* Al impurity at the Σ5 (310)[001] symmetric tilt grain boundary in face-centered cubic Ir, substituting for Ir 0.6 Å from the boundary plane, one solute atom per 0.94 nm²: r²SCAN (remark: this method missed its lab check) E_seg relative to a substitutional site in bulk Ir (negative if bound) 0.14 eV